DFT results

When Pb2CGe (space group P-4m2) is calculated with GGA-PBEsol, the lowest Γ-point phonon frequency excluding acoustic modes (imaginary reported as negative) is 20.49 cm⁻¹.
We ran r²SCAN on hexagonal platinum boride Pt₂B (space group P6₃/mmc) (remark: without LO-TO splitting) and found that its highest optical phonon frequency at Γ is 515 cm⁻¹.
When tetragonal intermetallic CaIn₂GaAl (space group I4̄m2) is calculated with r²SCAN, the E_f is -0.2 eV/atom.
When monoclinic indium gallium bismuth sulfide InGaBi₂S₂ (space group Cm) (+2.25% shear, axes [001] and [010]) is calculated with SevenNet-0+D3(BJ) (machine-learned potential), the ΔE vs. the undeformed cell is -0.038 meV atom⁻¹ and the shearing stress (τ) is -0.020 GPa.
We ran vdW-DF2 on TaPd2Ni (space group P4/mmm) (-3.6% biaxial strain in the (001) plane, other dimensions held) and found that its lowest Γ-point phonon frequency excluding acoustic modes (imaginary reported as negative) is 103.9 cm⁻¹.
When monoclinic intermetallic LaAuAl (space group C2/m) is calculated with AM05 (remark: doubtful: it includes the strain energy of another functional's geometry), the E_f is -0.6 eV/atom.
When monoclinic intermetallic ZnCuAg₄ (space group C2/m) is calculated with HSE, the lowest Γ-point phonon frequency excluding acoustic modes (imaginary reported as negative) is 55.82 cm⁻¹.
When trigonal Zn₂Cd₂S₃Te (space group P3m1) is calculated with GGA-PBEsol, the polycrystalline shear modulus in the Voigt-Reuss-Hill approximation is 19.71 GPa, the Young's modulus (Voigt–Reuss–Hill average) is 53.13 GPa, the elastic constant C11 is 81.34 GPa, the elastic constant C12 is 44.96 GPa, the elastic constant C13 is 40.06 GPa and the elastic constant C33 is 114.7 GPa.
We ran MN15 on rhombohedral Te₂Se (space group R3m) ((0001) biaxial strain, ε = +2.4%) and found that its calculated direct gap E_g,dir is 1.772 eV.
We ran optB86b-vdW on orthorhombic intermetallic MnSn₄ (space group Fmmm) and found that its total magnetic moment per atom is 0.0 μ_B/atom.
When monoclinic Mg₃PCl₃ (space group Pm) is calculated with HSE, the B_0 is 21 GPa.
When GeSi5 (space group Imm2) (at 4 GPa) is calculated with GFN1-xTB (tight binding), the average volume per atom is 21 Å³ per atom.
When triclinic AlClBr₂ (space group P1) is calculated with r2SCAN+D3(BJ), the average volume per atom is 26 Å³ per atom.
When hexagonal calcium scandium boride CaScB₄ (space group P6/mmm) is calculated with revTPSS, the DOS near E_F (about ±0.2 eV) is 0.220 states/eV per atom.
When cubic iron gallium silicide FeGaSi (space group F4̄3m) is calculated with r²SCAN (remark: doubtful: a missing or small moment may come from starting with too little spin, or none), the lowest Γ-point phonon frequency excluding acoustic modes (imaginary reported as negative) is 227.7 cm⁻¹.
We ran r²SCAN on tetragonal calcium gold platinum germanide CaAuPtGe₂ (space group I4̄m2) and found that its calculated band gap is 0.0 eV.